First-principles data

[DFT-PBE] Ta3NbC4 (space group Pmm2): largest Nb–ligand distance in the first coordination shell = 2.284 Å
[DFT-r2SCAN] niobium tantalum oxide Nb3TaO8 (space group C222, No. 21): largest Nb–ligand distance in the first coordination shell = 2.229 Å
[DFT-PBE] intermetallic ZrNbMn (space group Imma, No. 74), -0.8% uniaxial strain parallel to [001]: largest Nb–ligand distance in the first coordination shell = 3.102 Å, mean ε_trans = 0.314 %
[DFT-r2SCAN] tantalum niobium phosphide TaNbP2 (space group Imm2, No. 44): largest Nb–ligand distance in the first coordination shell = 2.540 Å
[DFT-PBE] hafnium zirconium niobium oxide Hf2ZrNbO8 (space group Pmm2, No. 25), (001) plane strained biaxially by -0.75%: largest Nb–ligand distance in the first coordination shell = 2.038 Å, lattice strain Δd/d_0 of the (001) planes = 0.368 %
[DFT-PBEsol] tantalum niobium carbide TaNb3C4 (space group Pmm2, No. 25), (100) plane strained biaxially by +1.2%: largest Nb–ligand distance in the first coordination shell = 2.346 Å, lattice strain Δd/d_0 of the (100) planes = -0.694 %
[DFT-r2SCAN] Nb4As3P (space group C2, No. 5), (010) plane strained biaxially by +1.6%: largest Nb–ligand distance in the first coordination shell = 2.659 Å, lattice strain Δd/d_0 of the (010) planes = -1.388 %
[DFT-PBEsol] tantalum niobium nitride TaNb3N4 (space group Pmm2, No. 25): largest Nb–ligand distance in the first coordination shell = 2.202 Å
[DFT-PBEsol] niobium molybdenum vanadium oxide Nb2MoVO8 (space group Pm, No. 6), +2% uniaxial strain parallel to [100]: largest Nb–ligand distance in the first coordination shell = 2.076 Å, mean ε_trans = -0.829 %
[DFT-PBEsol] ZrTa2Nb3N6 (space group Cm), -0.75% uniaxial strain along [001]: largest Nb–ligand distance in the first coordination shell = 2.232 Å, mean ε_trans = 0.191 %
[DFT-PBEsol] Ta2Nb2AsP3 (space group Cm), -1.2% biaxial strain in the (010) plane: largest Nb–ligand distance in the first coordination shell = 2.569 Å, lattice strain Δd/d_0 of the (010) planes = 1.045 %
[PBE+D3(BJ)] niobium tungsten selenide NbW3Se8 (space group Pmm2, No. 25), +1.2% uniaxial strain parallel to [100]: largest Nb–ligand distance in the first coordination shell = 2.581 Å, mean ε_trans = -0.207 %
[DFT-PBE] tantalum niobium nitride TaNbN2 (space group Pmm2, No. 25), (010) plane strained biaxially by +2%: largest Nb–ligand distance in the first coordination shell = 2.302 Å, lattice strain Δd/d_0 of the (010) planes = -1.011 %
[DFT-r2SCAN] Nb2AsP (space group Cc), +1.6% biaxial strain in the (001) plane: largest Nb–ligand distance in the first coordination shell = 2.667 Å, lattice strain Δd/d_0 of the (001) planes = -1.534 %
[DFT-PBE] tantalum niobium carbide Ta7NbC8 (space group C2/m, No. 12), (001) plane strained biaxially by +2%: largest Nb–ligand distance in the first coordination shell = 2.278 Å, lattice strain Δd/d_0 of the (001) planes = -1.290 %
[DFT-PBE] HfTa3NbC5 (space group Imm2), -0.75% biaxial strain in the (001) plane: largest Nb–ligand distance in the first coordination shell = 2.248 Å, lattice strain Δd/d_0 of the (001) planes = 0.431 %